- ZnMoF₆ [P4/mmm, no. 123], ordered P4/mmm structure with 67% unlike-atom pairs: r2SCAN (remark: doubtful) E − E(Fm3̄m ordering) 18.70 meV atom⁻¹
- InFeIr₂ [P4/mmm, no. 123], ordered P4/mmm structure with 33% unlike-atom pairs: MACE-MPA-0 (machine-learned potential) E − E(Fm3̄m ordering) -64.04 meV atom⁻¹
- Pt₆CuSb [P4/mmm, no. 123], ordered P4/mmm structure with 33% unlike-atom pairs: HSE06 (remark: doubtful: it includes the strain energy of another functional's geometry) E − E(Fm3̄m ordering) 10.54 meV atom⁻¹
- Cs₂KYBr₆ [P4/mmm, no. 123], ordered P4/mmm structure with 33% unlike-atom pairs: r2SCAN E − E(Fm3̄m ordering) 101.9 meV atom⁻¹